Calculations on the etch step (*O)3Si(OH) + HF(g) + HF(g) → (*O)2SiF(OH) + *OH + HF(g) (HF breaking the Si-O back bond, with a second HF as the proton's relay) on a-SiO₂ surface, OH coverage 4.1 nm⁻² (one Si at the site coordinated before the step to O at 1.59, 1.61, 1.64 and 1.65 Å, 1.45 nm² simulation cell) with r2SCAN+rVV10 (remark: one patch of a glass that a learned potential made; one site of one small amorphous model; the saddle covers only part of the step; the surface is metastable, as it has a lower form) yield a lower bound on the transition state's imaginary frequency of 646 cm-1. Calculations on an O atom (neighbours Ga at 1.81 Å (which has 4 O), Zn at 1.90 Å (3 O), In at 2.04 Å (5 O); 3.02 Å from the defect) at an O vacancy (charge +1; the missing O was bonded to 1 Ga and 3 Zn; nearest metals Zn at 1.8 Å, Zn at 1.8 Å, Zn at 2.1 Å, Ga at 2.7 Å and In at 3.5 Å) in amorphous 1:2:1 indium-gallium-zinc oxide with HSE06 on r2SCAN geometries (remark: a learned potential made the glass; it may ionize in a larger cell; this form is never the stable one in HSE06) yield a net s spin on the atom (in its PAW sphere) of 0.008 electrons and a net p spin on the atom (in its PAW sphere) of 0.027 electrons. With r2SCAN with HSE06 band edges, we obtain for As on Cd's site in zinc-blende CdS (F-43m) (remark: a charge may not be stable; an unsure finite-size correction) a transition level above valence band (+3/+2) of 0.19 eV and a transition level below conduction band (+3/+2) of 1.91 eV. With PBE0-D3(BJ)//ωB97X-D3(BJ), we obtain for the product complex in the Rh(CH₂CHCH₂)₂(SiH₃) + CH₃CHCH₂ silylation channel of the gas-phase Rh(CH₂CHCH₂)₃ + SiH₄ reaction (singlet spin state) (remark: not checked against measurements) an enthalpy at 298 K relative to the separated reactants of -87.4 kJ/mol. Calculations on the gas-phase dissociative electron attachment e⁻ + Ga(NH2) → Ga⁻ + NH2 with r2SCAN-D4//ωB97X-D3(BJ) (remark: not checked against measurements; an atom's spin-orbit lowering may be too small) yield a thermochemical threshold energy at 0 K of 3.15 eV. Calculations on the reaction CHCHCCHO* + O* → CHCHCCO* + OH* on Cu(111) with r2SCAN+rVV10//rev-vdW-DF2 (remark: the same calculation in rev-vdW-DF2 missed its lab check) yield an activation barrier from the separately adsorbed reactants of 1.53 eV. With harmonic transition-state theory on r2SCAN+rVV10//rev-vdW-DF2, we obtain for the CH₃CH₂CH₂* → CH₃CH₂CH* + H* step on the Ni-terminated δ-Ni₂Si(100) slab (axes b < a < c) (remark: the same calculation in rev-vdW-DF2 missed its lab check on barriers) a log10 of the forward rate constant in s⁻¹ (200 °C) of 7.2, a log10 of the forward rate constant in s⁻¹ (300 °C) of 8.2, a log10 of the forward rate constant in s⁻¹ (400 °C) of 9.0 and a log10 of the backward rate constant in s⁻¹ (300 °C, per site at unit coverages) of 10.4. With HSE06-D3//r2SCAN+rVV10, we obtain for PhSH adsorbed on amorphous Al2O3 with 7.2 OH per nm² (coverage 0.90 per nm², intact) (remark: not checked against measurements; one small patch, and a learned potential made the glass; the surface is metastable, as it has a lower form) an adsorption energy (negative if bound) of -1.21 eV. With r2SCAN meta-GGA, we obtain for a Zn atom (neighbours O at 2.00, 2.00, 2.04, 2.13 and 2.31 Å; nearest metal Ga at 2.92 Å) in amorphous 1:3:2 indium-gallium-zinc oxide (melt-quench model no. 1, without defects) (remark: not checked against measurements; a learned potential made the glass) an initial-state Zn 1s binding-energy shift (relative to its element's mean in the defect-free film) of -0.06 eV. With CCSD(T)//ωB97X-D3(BJ), we obtain for the gas-phase silylation SiHCl3 + SiHCl3 → Si2Cl6 + H2 (remark: not checked against measurements) an activation enthalpy at 298 K (from separated reactants, singlet path) of 306.6 kJ/mol. Calculations on O-site vacancy in 1:5 In:Zn amorphous oxide (cation atomic ratio) (Fermi level at the conduction band edge, relative to ½O₂) with DD-PBE0 (remark: a learned potential made the glass; not checked against measurements) yield a standard deviation over samples of the formation energy at the most stable site (charge +2) of 0.24 eV and a standard deviation over samples of the formation energy at the most stable site (charge 0) of 0.23 eV. With HISS, we obtain for F on O's site in amorphous Ga-Zn oxide (Ga:Zn = 5:1) (at an O site originally bonded to Ga at 1.83 Å, Ga at 1.86 Å, Ga at 1.93 Å, Fermi level at the conduction band minimum, against ½F2 and ½O2) (remark: a learned potential made the glass; not checked against measurements; one site in one model; the ion has left its site, so it's more like an interstitial near a neutral vacancy) a formation energy (charge -1) of 0.68 eV. Calculations on the aqueous conversion of [Cu(C2H4NO2)(H2O)] (distorted T-shaped, singlet, ligand bound by 1 amine N and 1 carboxyl O) to [Cu(C2H4NO2)(H2O)2] (T-shaped, singlet, ligand bound by 1 amine N) (balanced by liquid water; ligand, in any protonation state: glycinate) with LC-ωPBE-D3(BJ)/SMD//B3LYP-D4 with no outer waters (remark: not checked against measurements) yield a standard Gibbs energy change at 25 °C of 19.6 kJ/mol. Calculations on He trapped at a vacancy of Al in RuAl (Pm-3m) with r2SCAN meta-GGA (remark: not checked against measurements; the lone vacancy reconstructs, with one Ru atom moved from its own site to a site of Al) yield a log10 of the vacancies per host atom needed to trap half of the He (100 °C) of -40.4, a log10 of the vacancies per host atom needed to trap half of the He (400 °C) of -22.4 and a log10 of the vacancies per host atom needed to trap half of the He (800 °C) of -14.0. Calculations on the four-layer hexagonal inclusion on (111) in aluminium antimonide (No. 216) (both boundaries taken together) with r2SCAN meta-GGA yield an expansion normal to the fault of 0.067 Å and a step in an electron's potential energy across the fault (going towards the cation face) of 0.012 eV. Calculations on the gas-phase dissociation Co(EtCp) → Co + EtCp with CCSD(T)//ωB97X-D3(BJ) (remark: not checked against measurements) yield a bond dissociation energy at 0 K of 3.37 eV. With r2SCAN+rVV10 with PBEsol's Born charges and ε∞, we obtain for anatase TiO2 with 2 Ga for Ti and 1 O vacancy in 16 formula units (lowest arrangement found, stress-free, space group P2/m, the ideal anatase cell's axes a ≤ b, single domain at 0 K and fixed strain) (remark: this method missed its lab check; its symmetry isn't settled) a mean static permittivity of 37.4, a static permittivity along a of 38.5, a static permittivity along b of 50.8 and a static permittivity along c of 22.9. With DD-PBE0 on HSE06 geometries, we obtain for an Al-on-Ga substitution complexed with a Ga-site vacancy in wurtzite gallium mononitride (No. 186) (charge 0, spin 3/2, about Cs symmetry, nucleus: Ga with 4 N at 1.92 to 1.96 Å, 1.92 Å from the atom with the most spin, mean of 2 alike, the higher in isotropic coupling's size of 2 such) (remark: the isotropic part lacks core polarization) an isotropic ⁶⁹Ga hyperfine coupling a of -30.3 MHz and an axial ⁶⁹Ga hyperfine coupling b (A∥ = a + 2b) of -0.46 MHz. With BEEF-vdW on rescaled rev-vdW-DF2 geometries, we obtain for Ru substituting for one Pt atom in the first layer of the Pt(111) surface (remark: the same calculation in rev-vdW-DF2 missed its lab check on pure metals) a substitution energy (Ru taken from solid Ru, Pt returned to solid Pt) of 0.71 eV and a segregation energy (from the like site 4.6 Å deep, negative if this site is favored) of 0.65 eV. Calculations on a Si-on-Ga substitution complexed with interstitial O in indium gallium zinc oxide (No. 10) (Ga and Zn ordered in rows, charge 0, spin 1/2, about C1 symmetry, nucleus: Si with 5 O at 1.70 to 1.74 Å, part of the defect, 1.7 Å from the atom with the most spin) with DD-PBE0 on HSE06 geometries (remark: this charge is never the stable one) yield a net spin on the atom (in its Voronoi cell) of -0.013 electrons. Calculations on a Zn atom (neighbours O at 1.89, 2.03 and 2.08 Å; H at 1.63 Å; nearest metal Ga at 2.99 Å; 1.63 Å from the defect) at an O vacancy holding two H (charge 0; as two H on metals; the missing O was bonded to 1 In, 1 Ga and 2 Zn; nearest metals Zn at 1.9 Å, Ga at 1.9 Å, Zn at 2.2 Å, In at 2.8 Å and Ga at 3.4 Å) in amorphous 3:1:2 indium-gallium-zinc oxide with r2SCAN ΔSCF (remark: not checked against measurements; a learned potential made the glass) yield a core-level Zn 2p binding-energy shift (relative to its element's mean in the defect-free film) of -0.05 eV. With RPBE//rev-vdW-DF2, we obtain for breakdown of CH₃N(C)CHCN(C)CH₃ already adsorbed on cobalt (0001) into CH₃N(C)CHC* and CH₃NC* an activation barrier from the adsorbed reactant of 0.88 eV. Calculations on an I atom (bonded to Si, and to Si of the surface) of intact adsorbed SiH2I2 on clean (010) face of orthorhombic NiSi (Pnma, shortest axis b) (coverage = 0.89/nm2) with r2SCAN ΔSCF on r2SCAN+rVV10 geometries (remark: its lab check passed, but had no case like this; the thin slab distorts; the surface is metastable, as it has a lower form; partly dissociated, with a bond stretched by over 18%; at best metastable, as a reacted form is lower) yield a core-level I 3d5/2 binding energy (from the Fermi level, calibrated to one measured line) of 619.89 eV. Calculations on the reaction Si-H + NH3 → Si-NH2 + H2 of one molecule with one Si-H bond in a-SiC:H with 42 at.% H (modeled as Si₄₀C₄₄H₆₀) (at one Si–H bond of length 1.5 Å chosen for a low saddle-point energy, with nearest neighbours 1 H and 3 C for the attacked atom and 1 Si for the leaving atom) with rev-vdW-DF2 on r2SCAN+rVV10 geometries (remark: not checked against measurements; the glass is a bond-switching model) yield an energy of the molecule beside the bond before it reacts (relative to the free gas and the empty glass) of -0.20 eV. With rev-vdW-DF2, we obtain for the reaction Rh(CH2CHCH2)3* → Rh(CH2CHCH2)2* + CH2CHCH2* on Rh(211) (remark: it probably has a faster way to split; DFT didn't follow the whole path) a Rh-C distance in the transition state (breaking bond) of 2.16 Å, a magnitude of the transition state's imaginary frequency (rigid slab) of 91 cm-1, a net Bader charge on the adsorbate in the transition state of -0.28 e and a zero-point correction to the forward barrier of 0.00 eV. With RPBE ΔSCF on r2SCAN+rVV10 geometries, we obtain for an O atom (bonded to N, and to Ti of the surface) of intact adsorbed NO on bare C54-TiSi2(001) (coverage 0.64 per nm²) (remark: its lab check passed, but had no case like this; the thin slab distorts; the surface is metastable, as it has a lower form; at best metastable, as a reacted form is lower) a core-level O 1s binding energy (from the Fermi level, calibrated to one measured line) of 530.88 eV. With HSE06 hybrid DFT, we obtain for wurtzite AlN containing 25 at.% neodymium relative to total cations (cell and ions relaxed to zero stress, single Al₃₆Nd₁₂N₄₈ SQS cell) (remark: not checked against measurements) a lattice constant a of 3.305 Å and a lattice constant c of 5.227 Å. With ωB97M-V/C-PCM//B3LYP-D4, we obtain for the aqueous reaction H11N7Si4 (SMILES N[Si]12N[SiH]3N[SiH](N[SiH](N3)N1)N2) + H2O → H13N7OSi4 (SMILES N[SiH]1N[SiH]2N[SiH](N1)N[Si](N)(O)N2) (undissociated molecules at 1 mol/L in pure water, no explicit solvent) (remark: checked against only a few measurements) a Gibbs energy of reaction at 25 °C of -83.7 kJ/mol. Calculations on antipolar orthorhombic (Pbca) Hf0.5Zr0.5O2 with Co on 6.25% of the cation sites and compensating vacancies on 3.12% of the O sites (stress-free, one quasi-random Hf15Zr15Co2O62 cell) with r2SCAN meta-GGA (remark: not checked against measurements) yield a shortest edge of the pseudocubic cell of 5.017 Å, a middle edge of the pseudocubic cell of 5.098 Å and a longest edge of the pseudocubic cell of 5.237 Å. Calculations on the reaction Ge-H* + SiH2Cl2 → Ge-SiH2Cl* + HCl on Ge(100)-(2×1) with H-Ge-Ge-H surface dimers (one H per dimer atom) (lateral cell area 1.28 nm², under 10 Pa of gas) with transition-state theory on ωB97M-V//r2SCAN+rVV10 (remark: r2SCAN+rVV10 missed its lab check on sticking probabilities; with estimated vibrations) yield a log10 of the rate constant of the reaction from the adsorbed state in s⁻¹ (250 °C) of -6.1. With HSE06 on r2SCAN geometries, we obtain for an O atom (bonded to 1 In, 1 Ga and 2 Zn at 1.82 to 2.26 Å) in amorphous 4:2:3 indium-gallium-zinc oxide (melt-quench model no. 6, without defects) (remark: such values missed their lab check; a learned potential made the glass) a quadrupole coupling C_Q of ¹⁷O of 2.01 MHz. Calculations on Sn substituting for Re at the I2 intrinsic stacking fault on (0001) in rhenium (No. 194) with r2SCAN meta-GGA (remark: not checked against measurements; the reference site may not be converged) yield a segregation energy (on the site nearest the fault plane, negative if bound) of -0.034 eV and a segregation energy (on the lowest site near the fault, negative if bound) of -0.079 eV.